DFT results

r2SCAN+rVV10 run on PbSiN2 (P3m1) finished: min. optical phonon freq. at Γ (imag. as negative) = 127.2 cm^-1
GGA-PBEsol run on V2Ti (Fd-3m), -0.75% [111] uniaxial strain finished: average DOS within approximately ±0.2 eV of the Fermi level = 2.577 states/eV per atom, energy relative to the unstrained structure = -0.071 meV atom⁻¹, uniaxial stress σ (positive in tension) = 0.155 GPa
GGA-PBEsol run on cuprite Cu2O finished: theoretical minimum vertical band gap = 0.551 eV [experimental value: band gap = 2.0 eV (0 K)]
PET-OMAD-S (machine-learned potential) run on Pt2In (Fd-3m) finished: volume per atom = 17.6 Å³/atom